rhombohedral GaAlO3 (R3c, rhombohedral), (11-20) slab, 7.4 Å thick film by PBEsol+D3 (remark: doubtful: it includes the strain energy of another functional's geometry) → surface energy 2.21 J/m²
L10 FePd, (110) slab, 3.8 Å thick film by PBE → surface energy 1.73 J/m²
CaAl2Si2-type BaCd2As2, (10-11) slab, 10.4 Å thick film by SevenNet-l3i5+D3(BJ) (machine-learned potential) → surface energy 0.80 J/m²
rhombohedral ordered Cd0.5Hg0.5S0.5Te0.5 (R3m, rhombohedral), (11-20) slab, 4.4 Å thick film by PBEsol → surface energy 0.16 J/m²
rhombohedral MgCuO3 (R-3, rhombohedral), (0001) slab, 18.2 Å thick film by r2SCAN → surface energy 0.84 J/m²
TiSnO4 (I-4m2), (100) surface, 3.8 Å film by MACE-MPA-0 (machine-learned potential) → surface energy 0.53 J/m²
ZrNi4As2 (P42/mnm), (001) surface, 7.4 Å film by SevenNet-0 (machine-learned potential) → surface energy 1.31 J/m²
cubic VZn3 (Pm-3m, cubic), (111) slab, 8.7 Å thick film by PBEsol → surface energy 1.96 J/m²
Ni2GeSi (P21/m), (001) surface, 11.5 Å film by LDA (remark: doubtful: it includes the strain energy of another functional's geometry) → surface energy 1.74 J/m²
rock-salt PbSe (Fm-3m, cubic), (110) slab, 15.4 Å thick film by SCAN (remark: doubtful: it includes the strain energy of another functional's geometry) → surface energy 0.46 J/m²
monoclinic MgGeO3 (C2/m, monoclinic), (100) slab, 6.2 Å thick film by rigid-ion Morse (force field) → surface energy 0.68 J/m²
Pt3Ge2 (Cmcm), (100) surface, 5.3 Å film by PBE → surface energy 1.06 J/m²
HfTa2C3 (P-3m1), (10-10) surface, 11.0 Å film by PBE (remark: doubtful: it includes the strain energy of another functional's geometry) → surface energy 3.71 J/m²
monoclinic TaNbSe3 (P21/m, monoclinic), (010) slab, 6.9 Å thick film by r2SCAN (remark: doubtful: it includes the strain energy of another functional's geometry) → surface energy 0.81 J/m²
orthorhombic PtSi (Pnma, orthorhombic), (010) slab, 3.6 Å thick film by PBE → surface energy 1.09 J/m²
orthorhombic WMo2Si6 (C222, orthorhombic), (001) slab, 19.8 Å thick film by r2SCAN (remark: doubtful: it includes the strain energy of another functional's geometry) → surface energy 2.06 J/m²
orthorhombic Hf2Ta3C5 (Immm, orthorhombic), (010) slab, 4.5 Å thick film by PET-MAD-S 1.6 (machine-learned potential) → surface energy 1.92 J/m²
hexagonal Na2AgSn (P63/mmc, hexagonal), (10-10) slab, 4.2 Å thick film by WC (remark: doubtful: it includes the strain energy of another functional's geometry) → surface energy 0.57 J/m²
trigonal In3As2Sb (P3m1, trigonal), (11-20) slab, 6.6 Å thick film by PBE+D3 (remark: doubtful: it includes the strain energy of another functional's geometry) → surface energy 0.57 J/m²
orthorhombic Ag2CuSn (Pmn21, orthorhombic), (100) slab, 9.2 Å thick film by PBE (remark: doubtful: it includes the strain energy of another functional's geometry) → surface energy 0.52 J/m²
D022-TiGa3, (100) slab, 3.8 Å thick film by PBE → surface energy 1.38 J/m²
zinc-blende ZnO, (110) slab, 8.2 Å thick film by MACE-MPA-0+D3(BJ) (machine-learned potential) → surface energy 1.26 J/m²
beta-tin Si, (110) slab, 6.7 Å thick film by SCC-DFTB (tight binding) → surface energy 1.12 J/m² [experiment: Si (Fd-3m): surface energy 1.81 J/m² (single crystal, (110) face, double cantilever beam)]
tetragonal Co2GaSn (P4/mmm, tetragonal), (110) slab, 8.6 Å thick film by PBE → surface energy 0.83 J/m²